amorphous Al2O3 with 7.2 OH/nm², reaction O-H* + RuCpEt(CO)2 → O-RuEt(CO)2* + CpH (RuCpEt(CO)2 = dicarbonyl(cyclopentadienyl)(ethyl)ruthenium), 1.11 nm² supercell, gas pressure 10 Pa | transition-state theory on rev-vdW-DF2//r2SCAN+rVV10 (remark: this method missed its lab check on sticking probabilities; a higher saddle may lie on the way; one patch of a glass that a learned potential made; the slab has a lower form) | lg(k_rev/s⁻¹), T = 250 °C: 9.2 | log10 of the reaction probability per impingement at T = 250 °C: -10.5